Calculated properties

gas-phase reaction HfCl4 + SiH(NH2)3 → HfHCl3 + SiCl(NH2)3, second reactant: a molecular model of a hydride on nitride; surface modeled: silicon nitride; PW6B95-D3(BJ)//ωB97X-D3(BJ) (remark: not checked against measurements; the pair has a much lower bound form, so the molecule may stay on the site instead); reaction enthalpy at 298 K: 84.4 kJ/mol
surface of amorphous Al2O3, initially clean, on which O atoms at an areal density of 9.9 nm⁻² have each been replaced with 2 F, 1.11 nm² supercell; HSE06//r2SCAN+rVV10 (remark: a rebuilt layer, which a real surface needn't reach; one patch of a glass that a learned potential made; the slab may be too thin); shift of the vacuum level from the unmodified surface (against the potential deep in the slab): 1.83 eV
w-aluminum nitride, indium replacing aluminum, neutral, defect concentration 1 × 10²⁰ cm⁻³; PBEsol (partly with r2SCAN force constants) + T-matrix and Boltzmann transport (remark: the same calculation in r2SCAN missed its lab check); mean phonon-defect scattering rate from the force-constant change alone (2 THz): 0.085 ns⁻¹; mean phonon-defect scattering rate from the force-constant change alone (3 THz): 0.56 ns⁻¹; mean phonon-defect scattering rate from the force-constant change alone (4 THz): 2.5 ns⁻¹; mean phonon-defect scattering rate from the force-constant change alone (6 THz): 55 ns⁻¹; mean phonon-defect scattering rate from the force-constant change alone (8 THz): 49 ns⁻¹; mean phonon-defect scattering rate from the force-constant change alone (12 THz): 17 ns⁻¹
amorphous SiO2 surface with an OH density of 4.1 nm⁻², etch step (*O)3Si(OH) + SF4(g) → (*O)3SiF + SF3(OH)(g) (SF4 replacing OH), initial Si site coordination: 4 O at 1.59/1.61/1.64/1.65 Å, A_cell = 1.45 nm²; transition-state theory on r2SCAN+rVV10 (remark: this method missed its lab check on barriers; one patch of a glass that a learned potential made; one site of one small amorphous model; the surface is metastable, as it has a lower form); log10 of the rate of crossing the barrier in s⁻¹ (from the gas at 1 Torr, per free site, 25 °C): -10.0; log10 of the rate of crossing the barrier in s⁻¹ (from the gas at 1 Torr, per free site, 250 °C): -5.4; log10 of the rate of crossing the barrier in s⁻¹ (from the gas at 1 Torr, per free site, 600 °C): -2.8; log10 of the rate constant of crossing the barrier in s⁻¹ (from the adsorbed state, 25 °C): -7.0; log10 of the rate constant of crossing the barrier in s⁻¹ (from the adsorbed state, 250 °C): 1.2; log10 of the rate constant of crossing the barrier in s⁻¹ (from the adsorbed state, 600 °C): 5.5